Simulation summary

W2PtIr (Amm2), on the lattice of W2PtAg; vdW-DF3-opt2; density of states N(E) averaged over approximately E_F ± 0.2 eV: 0.789 states/eV per atom
As4 Ca1 Mg5 (P-3m1); DFT-HSE06 (remark: doubtful: it includes the strain energy of another functional's geometry); ΔH_f: -0.9 eV atom⁻¹